Computed values

SnTe2 in P-3m1 was studied in r2SCAN+D3(BJ), where its V/N equals 30.7 Å³/atom.